DFT results

[r2SCAN] FrBiF6 in R-3: Bi 6s electron count per atom (filled states) = 0.9, mean energy of the filled bismuth 6s states measured from the valence band edge = -7.34 eV, Bi 6p electron count per atom (filled states) = 0.8, mean energy of the filled bismuth 6p states measured from the valence band edge = -2.84 eV, F 2p electron count per atom (filled states) = 5.6, mean energy of the filled fluorine 2p states measured from the valence band edge = -0.95 eV
[r2SCAN] BaMgSrZn in F-43m, #216: dip position in the reflection spectrum = 450 nm, reflectivity at the dip wavelength = 49 %
[r²SCAN+rVV10 shifted to the HSE06 gap] Br5In3Tl2 in C2/m, #12: long-wavelength refractive index = 2.36, clamped-ion dielectric permittivity ε(∞) = 5.58, n at 589 nm = 2.68, long-wavelength birefringence = 0.004, optical birefringence at 589 nm = 0.011, photon energy at which the direct absorption coefficient reaches 1 μm⁻¹ = 1.97 eV
[r²SCAN with spin–orbit coupling] BaNa2Se4Ti in I-42m, #121: SOC-induced split-off energy of the valence band = 0.19 eV, valence-band spin splitting = 2 meV, VB spin-splitting coefficient α = 0.13 eV Å, SOC-induced conduction-band spin splitting = 0.00 meV
[HSE06] AuKPRb in P21/m, #11: calculated band gap Eg = 1.46 eV
[r2SCAN] Ba3GeO5 in I4/mcm, #140: formation enthalpy = -2.74 eV atom⁻¹
[r2SCAN] La2Pd3AuSn2 in P3m1: La 5d PDOS at EF (states/eV/La atom) = 0.69, La 4f PDOS at EF (states/eV/La atom) = 0.073, Pd 4d PDOS at EF (states/eV/Pd atom) = 0.24, Au 5d PDOS at EF (states/eV/Au atom) = 0.089, Sn 5s PDOS at EF (states/eV/Sn atom) = 0.029, Sn 5p PDOS at EF (states/eV/Sn atom) = 0.74
[r2SCAN] IrNb8 in Fmmm, #69: shear modulus = 59.7 GPa, elastic modulus (E) = 163 GPa, negative ratio of transverse to axial strain = 0.36, ρ = 9.91 g/cm³, K = 199 GPa, universal elastic anisotropy index = 0.52